Calculations on tetragonal ZrCoNi2P in I-4m2, #119 with r²SCAN+rVV10 yield a volume of 12.4 Å³/atom.
With r²SCAN+U, we obtain for rhombohedral NaMoO2 in R-3m, #166 a gain of the lowest order found, collinear or not, over the try's own of 0.0 meV per magnetic atom, a gain of a non-collinear order with the crystal held of 16.4 meV per magnetic atom, a gain of a non-collinear order over the lowest collinear one of 0.0 meV per magnetic atom, a gain of a non-coplanar order over the lowest flat or collinear one of 0.0 meV per magnetic atom, a lead of the lowest order, collinear or not, over parallel spins of 121 meV per magnetic atom and a magnetisation with spins free to turn of 0.00 T.
With r²SCAN+rVV10, we obtain for monoclinic SrGa2BiAs in C2/m, #12 an energy of formation of -0.56 eV/atom.
Calculations on orthorhombic La3ScGe3 in Pbam, #55 with DFT-r2SCAN yield a density of 5.96 g/cm³, an energy above competing phases of 63 meV/atom, a cohesive energy of 4.83 eV/atom and a states at Fermi level of 0.33 per eV per atom.
Calculations on a (011) slab of triclinic KCoO2 in P1, #1 with DFT-r2SCAN yield a surface energy of 0.36 J/m2.
With DFT-r2SCAN, we obtain for cubic Zn4Ge5As6Po in F-43m, #216 an energy of formation of -0.15 eV/atom.
With DFT-PBEsol, we obtain for hexagonal Ti2Cr2AlC3 in P63/mmc, #194 a density of 5.22 g/cm³, an energy above competing phases of 4 meV/atom and a states at Fermi level of 0.52 per eV per atom.
With DFT-r2SCAN, we obtain for a (10-12) slab of hexagonal MgTi2Se3 in P63/mmc, #194 (remark: perhaps lowered by a distortion) a surface energy of 0.71 J/m2.
Calculations on a (221) slab of Heusler Fe2TiSb with DFT-r2SCAN yield a surface energy of 1.65 J/m2.
With DFT-r2SCAN, we obtain for Ba(O2)Cl in P-4m2 a volume of 23.1 Å³/atom.
With DFT-r2SCAN, we obtain for the (104) surface of FeSi in P21/c a surface energy of 2.01 J/m2.
Calculations on orthorhombic RbBC8 in Ama2, #40 with r²SCAN+rVV10 yield a density of 2.29 g/cm³, an energy above competing phases of 9 meV/atom and a cohesive energy of 6.98 eV/atom.
Calculations on orthorhombic BiCrGeO5 in Pbam, #55 with DFT-r2SCAN yield a largest atomic moment of 2.37 μB, a magnetisation of 0.00 T and a lead of parallel spins over the best other order of -53.9 meV per magnetic atom.
Calculations on orthorhombic FePdP in Pnma, #62 (double counting: fixed, bands: r2scan, kelvin: 600) with r²SCAN+DMFT at 600 K with a fixed double counting, paramagnetic yield a paramagnet's gap by DMFT of 0.0 eV, a paramagnet's largest lasting local moment along one axis by DMFT of 0.60 μB and a largest instantaneous local moment along one axis by DMFT of 1.77 μB.
With r²SCAN+U, we obtain for orthorhombic AgMnVSe4 in Imma, #74 a volume of 22.5 Å³/atom.
With r²SCAN+U, we obtain for InAl2TiO6 in R-3 a net moment of 0.00 μB/atom.
With r²SCAN+rVV10, we obtain for monoclinic Zn2SnSiN4 in P21/c, #14 a volume of 12.0 Å³/atom.
Calculations on orthorhombic Cu2MnHfS4 in Pmn21, #31 with r²SCAN+rVV10 yield a net moment of 0.00 μB/atom.
With DFT-r2SCAN, we obtain for Zr2AgSi in P-1 an energy of formation of -0.58 eV/atom.
Calculations on orthorhombic barium zirconium selenide in Pnma, #62 with r²SCAN+rVV10 yield a net moment of 0.00 μB/atom.
With r²SCAN+U+rVV10, we obtain for monoclinic Cs2MnI4 in P21/m, #11 a density of 4.23 g/cm³ and an energy above competing phases of 5 meV/atom.
With r²SCAN+rVV10, we obtain for monoclinic Sn3GeTe4 in Cm, #8 a volume of 30.8 Å³/atom.
With DFT-r2SCAN, we obtain for tetragonal Sr3LaFe4Zn4As8 in P4mm, #99 a density of 6.01 g/cm³, an energy above competing phases of 73 meV/atom, a cohesive energy of 3.53 eV/atom and a states at Fermi level of 0.30 per eV per atom.
Calculations on trigonal TiNiGe in P3m1, #156 with DFT-r2SCAN yield an energy of formation of -0.72 eV/atom.